Within DD-r²SCAN, the Au-C pair (Au_Si–Cᵢ) in c-silicon (net magnetization 2 μB (q = +1), 1 μB (q = 0)) (remark: the same atoms are lower as another defect; the spin is unsure) is found to have a total mass-weighted distortion ΔQ (+1/0) of 1.41 amu^½ Å and a largest atom displacement on changing charge state, +1/0 of 0.09 Å.
A Fe-for-B substitution (Fe_B) in c-boron arsenide (net magnetization 5 μB (q = 0), 4 μB (q = -1)) was studied in HISS (remark: the spin is unsure), where its total mass-weighted distortion ΔQ (0/-1) equals 0.44 amu^½ Å and its largest atom displacement on changing charge state, 0/-1 equals 0.02 Å.
Within HSE06+D3(BJ), the H interstitial near the amorphous HfO₂/monolayer WSe₂ interface (on the a-HfO₂ side, 5.6 Å from interface 2, bonds: 1 O at charge +1, 3 Hf at charge -1) (remark: one site in one model; one charge is only metastable; this method missed its lab check; includes rebonding) is found to have a mass-weighted distortion ΔQ (+1/0) of 13.3 amu^½ Å.
The Ni interstitial (Niᵢ) in alpha-aluminum oxide (R-3c) (net magnetization 1 μB (q = +1), 0 μB (q = 0)) was studied in HISS, where its total mass-weighted distortion ΔQ (+1/0) equals 6.46 amu^½ Å and its largest atom displacement on changing charge state, +1/0 equals 0.77 Å.